DFT results

orthorhombic C8H4Cr2Te8P2 (Cmce, no. 64) was studied in rVV10, where its calculated smallest direct gap equals 0.342 eV.